{"formula": "monoclinic InMoO3", "sg": "Cm", "xc": "r2SCAN", "average volume per atom [A^3/atom]": 15.3}
{"formula": "tetragonal BaGe2As2", "sg": "P4_2mc", "xc": "the Wannier-Mott model (on r²SCAN's masses and permittivity)", "remark": "by the Wannier-Mott model", "computed exciton binding energy E_b accounted for in the optical band gap [eV]": 0.01}
{"formula": "Hf2TaC2N", "sg": "Immm", "xc": "r2SCAN", "magnetization M [μB per atom]": 0.00}
{"formula": "half-Heusler YNiBi", "xc": "r2SCAN", "compression modulus [GPa]": 88}
{"formula": "rhombohedral CaRhF6", "sg": "R-3", "xc": "HSE06", "computed E_gap [eV]": 2.25}
{"formula": "Na3FeSc2Ir2O9", "sg": "P63/mmc", "xc": "r2SCAN", "magnetization M [μB per atom]": 0.00}
{"formula": "triclinic SrCaMoTe4", "sg": "P-1", "xc": "r2SCAN", "remark": "the magnetic order is undecided", "largest atom-resolved magnetic moment [μ_B]": 1.01, "net magnetization [T]": 0.02, "absolute DOS spin polarization at E_F [%]": 1, "magnetic energy difference ΔE = E_other − E_FM (lowest-energy other order) [meV per magnetic atom]": 0.0}
{"formula": "cubic RbNaHfTeO6", "sg": "F-43m", "xc": "HSE06", "computed E_gap [eV]": 4.45}